Formula, Symmetry, Case, Method, Density of states within about 0.4 eV of the Fermi level [states/eV per atom]
ScHf2TaC4, P2/m, "neutral Hf vacancy (site 1 of 2), 32-atom cell", r2SCAN, 0.266